Computed values

We ran PBEsol on MoSi₄W (Imma) (remark: without LO-TO splitting) and found that its ω_max(Γ) is 443 1/cm.